Calculated properties

compound & symmetry & method & spectral bandwidth of optical hyperbolicity [eV] & C*_ab & CIE 1976 lightness (L*) & CIE a* & CIE 1976 colour parameter b* & lowest of the three principal plasma energies [eV] \\
\hline
rhombohedral Ca₂Al₃Si & R3̄m & r2SCAN & 0.00 & 2 & 81 & 1 & 1 & 4.70 \\
Ta2CTe2 & P-3m1 & r2SCAN+rVV10 & 0.00 & 11 & 68 & 8 & -7 & 1.02 \\